Crystal & Symmetry & System & Method & Remark & γ$_{surf}$ [J/m²] \\
\hline
SnAuCu & I4/mmm & (001) slab, 12.8 Å slab & PBEsol & - & 0.8 \\
Sn$_8$CuAu & C222 & (010) slab, 17.4 Å slab & MACE-MPA-0 (machine-learned potential) & - & 0.3 \\
AlCu$_2$Ni & P3m1 & (11-20) slab, 8.0 Å slab & EAM (force field) & - & 1.6 \\
MoW$_2$Si$_6$ & C222 & (001) slab, 13.2 Å slab & LDA & doubtful: it includes the strain energy of another functional's geometry & 2.3 \\